Simulation summary

Within HSE, a Ga<sub>Si</sub> center in sinoite (disilicon dinitride oxide) (remark: a lower state may be missing; not checked against measurements) is found to have a spectral width of the emission at T = 300 K (e⁻ capture, initial q = 0) of 0.77 eV.

Within DD-RSH-CAM, Hf on Ba's site in tetragonal BaTiO3 in P4mm (remark: the perfect host is probably unstable at 0 K) is found to have a photoluminescence linewidth at 300 K for recombination of a valence-band hole with the defect in charge state +1 of 0.79 eV.

A Cr<sub>Mg</sub> center in rock salt magnesia was studied in HSE (remark: this method missed its lab check on levels), where its photoluminescence linewidth at 300 K for recombination of a valence-band hole with the defect in charge state 0 equals 0.85 eV.

Within DD-RSH-CAM, a Ru<sub>i</sub> center in monoclinic arsenic(III) selenide (remark: a lower state may be missing; this method missed its lab check on levels) is found to have a spectral width of the emission at T = 300 K (e⁻ capture, initial q = +2) of 0.26 eV.

Within DD-RSH-CAM, an Al<sub>i</sub> center in anatase titania in I4<sub>1</sub>/amd (remark: a lower state may be missing; this method missed its lab check on levels) is found to have a photoluminescence linewidth at 300 K for recombination of a valence-band hole with the defect in charge state +2 of 0.77 eV.

Within DD-RSH-CAM, an Er<sub>Si</sub> center in zinc blende carborundum (remark: this method missed its lab check on levels) is found to have a spectral width of the emission at T = 300 K (e⁻ capture, initial q = 0) of 0.49 eV.

A B<sub>S</sub> center in ordered GeSe<sub>0.75</sub>S<sub>0.25</sub> in P-1 (chemically ordered alloy) was studied in DD-RSH-CAM, where its photoluminescence linewidth at 300 K for recombination of a valence-band hole with the defect in charge state -2 equals 0.22 eV.

A Na<sub>Al</sub> center in corundum (aluminium oxide) was studied in DD-RSH-CAM, where its spectral width of the emission at T = 300 K (e⁻ capture, initial q = -1) equals 0.93 eV.

Within DD-RSH-CAM, a La<sub>Y</sub> center in YAl<sub>3</sub>N<sub>4</sub> in Cm (chemically ordered alloy) is found to have a spectral width of the emission at T = 300 K (e⁻ capture, initial q = +1) of 0.58 eV.

Within DD-RSH-CAM, a Nb<sub>Zr</sub> center in tetragonal zirconium oxide (remark: this method missed its lab check on levels) is found to have a photoluminescence linewidth at 300 K for recombination of a valence-band hole with the defect in charge state 0 of 0.76 eV.

A Zr<sub>Ta</sub> center in B-tantalum(V) oxide was studied in DD-RSH-CAM (remark: a charge may not be stable; this method missed its lab check on levels), where its spectral width of the emission at T = 300 K (e⁻ capture, initial q = 0) equals 0.82 eV.

Mo on Ge's site in cristobalite-like GeSe2 in I-42d was studied in HSE, where its spectral width of the emission at T = 300 K (e⁻ capture, initial q = +1) equals 0.31 eV.

A Cr<sub>i</sub> center in cubic scandium(III) oxide in Ia-3 was studied in HSE (remark: a lower state may be missing; this method missed its lab check on levels), where its photoluminescence linewidth at 300 K for recombination of a valence-band hole with the defect in charge state +2 equals 0.68 eV.

A Mo<sub>i</sub> center in zinc blende aluminium phosphide in F-43m was studied in HSE (remark: a lower state may be missing; this method missed its lab check on levels), where its photoluminescence linewidth at 300 K for recombination of a valence-band hole with the defect in charge state 0 equals 0.26 eV.

Within DD-RSH-CAM, a Ru<sub>Mo</sub> center in 2H-molybdenum(IV) selenide in P6<sub>3</sub>/mmc is found to have a spectral width of the emission at T = 300 K (e⁻ capture, initial q = +1) of 0.23 eV.

Within HSE, a Ce<sub>Hf</sub> center in hafnium dioxide in Pca2<sub>1</sub> (remark: not checked against measurements) is found to have a photoluminescence linewidth at 300 K for recombination of a valence-band hole with the defect in charge state -1 of 0.68 eV.